Calculated properties

Hg4STe2Se (Pmm2) / MACE-MPA-0 (machine-learned potential) / G_Hill: 13.98 GPa / Hill-averaged Young's modulus: 37.37 GPa / νH: 0.337 / polycrystalline longitudinal elastic wave velocity vl: 2.781 km/s / transverse wave speed cT in a polycrystalline solid: 1.379 km/s / elastic Debye temperature θD: 143.7 K
cubic NaYZr2O6 (Fm-3m, No. 225) / MACE-MPA-0 (machine-learned potential) / G_Hill: 73.26 GPa / Hill-averaged Young's modulus: 191.7 GPa / structural energy difference relative to the Amm2 form: 191.9 meV/atom